[CCSD(T)//ωB97X-D3(BJ)] splitting of a free RhH2Cl molecule into neutral RhH2 and Cl fragments (remark: not checked against measurements; a species has a lower, rearranged form): BDE(0 K) = 3.15 eV
[HSE06 on r²SCAN geometries] interstitial Al in amorphous Zn2SiO4, +3 charge state, Fermi level at the middle of the gap, averaged over supercells using the most stable site in each (remark: not checked against measurements; a learned potential made the glass): E_sol vs. isolated Al atom = -9.51 eV
[LAK on r²SCAN geometries] amorphous In-Ga-Zn oxide (In:Ga:Zn = 2:3:1), In atom (bonded to 6 O; 3.22 Å from the defect) at an O vacancy holding two H (charge 0; as two H on metals; the missing O was bonded to 1 In and 2 Ga; nearest metals Ga at 1.8 Å, In at 2.1 Å, Ga at 2.5 Å, Zn at 3.3 Å and Ga at 3.4 Å) (remark: such values missed their lab check, which had only other elements; a learned potential made the glass): QCC C_Q for In-115 = -215 MHz
[transition-state theory on ωB97M-V//r²SCAN+rVV10] a-SiO2 with an OH site density of 4.1 sites/nm², reaction O-H* + AlMe2(OiPr) → O-AlMe2* + iPrOH (AlMe2(OiPr) = isopropoxodimethylaluminium) at a full inhibitor layer of bis(dimethylamino)dimethylsilane (bound by SiMe2(NMe2)2 + H* → SiC4H12N* + C2H7N; 2.1 per nm²), at a gas pressure of 10 Pa, in a 1.45 nm² simulation cell (remark: not checked against measurements; from a constrained structure, not a true saddle; one patch of a glass that a learned potential made; the slab has a lower form; the top may be a constrained point on the way into the layer; with estimated vibrations): log10 of the site-normalized net reaction rate in s⁻¹ at 150 °C, with competing channels neglected = 4.2, log10 of the site-normalized net reaction rate in s⁻¹ at 250 °C, with competing channels neglected = 3.3, log10 of the site-normalized net reaction rate in s⁻¹ at 350 °C, with competing channels neglected = 2.2